Calculated properties

DFT-r2SCAN gives Mg in an interstitial position (Mg_{i}) in HZO [P21/c] (remark: may include the filling of a band) a binding energy (BE) of one additional Mg atom of -2.55 eV and an intercalation voltage for one added Mg atom of -1.27 V. DFT-r2SCAN predicts that the (11-20) facet of C40 titanium disilicide has a specific surface energy of 1.86 J/m^2. DFT-r2SCAN gives the (310) surface of Sc12Co6In [Im-3] a specific surface energy of 1.50 J/m^2. DFT-r2SCAN gives a dilute P impurity in Ti4C3 [C2/m] a solution energy of P of -1.52 eV, a dissolution energy of phosphorus at saturation of 1.52 eV and a ΔV per P atom of 10.7 Å³. DFT-r2SCAN gives Cu2MgSnS4 [I-4] a rigidity modulus of 27 GPa and an E-modulus of 72 GPa. DFT-r2SCAN gives AlCo2Fe2 [I4/mmm] (elements: metals) a lowest antisite pair formation energy of -0.24 eV. DFT-r2SCAN predicts that the (112) surface of CaCuZnGe2 [I-4m2] has a specific surface energy of 0.94 J/m^2. r²SCAN+U gives a neutral O vacancy in LiFeO2 [P41212] a total magnetic moment change ΔM upon vacancy formation of 0.00 μB. DFT-r2SCAN predicts that Bi2Sr3O [Cmcm] has a formation energy from the elements of -1.64 eV per atom. DFT-r2SCAN predicts that the (001) facet of rubidium manganate [Pnma] (remark: on (001), next to O) has a H2 dissociated-state energy with the fragments next to each other (r2SCAN meta-GGA) of -0.98 eV. DFT-r2SCAN gives Ni3MnSc2 [R-3m] a largest atomic magnetic moment of 3.25 μB, a magnetization of 0.47 T, a magnitude of the spin polarisation P at the Fermi energy of 25 % and a magnetic energy difference ΔE = E_other − EFM (lowest-energy other order) of 99 meV per magnetic atom. DFT-r2SCAN predicts that BaPbO2 [C2/c] has a formation energy from the elements of -2.04 eV per atom. DFT-r2SCAN gives CaRh6GeBi3 [P-6m2] a magnetic moment of 0.00 Bohr magnetons per atom. DFT-r2SCAN predicts that monocalcium aluminate [P21] has a mass density of 2.94 g/cm³, a decomposition energy (negative if stable) of 16 meV atom⁻¹ and an atomization energy per atom of 6.26 eV per atom. In experiments on CaAl2O4 (P21/c), the density is 2.981 g/cm³ (298 K). DFT-PBEsol predicts that antiperovskite GaCr3N has a magnetic moment of 0.00 Bohr magnetons per atom. DFT-r2SCAN gives In2Eu4N [I41/amd] a mass density of 7.55 g/cm³, a decomposition energy (negative if stable) of -19 meV atom⁻¹, an atomization energy per atom of 3.38 eV per atom and a density of states at the Fermi level of 1.55 per eV per atom.